DFT results

Crystal & Symmetry & Theory & Remark & Density of states within about 0.4 eV of the Fermi energy [states/eV per atom] & Maximum local spin moment [μB] \\
\hline
MnRhPd6 intermetallic & P4/mmm & DFT (LDA) & doubtful & 1.367 & 3.886 \\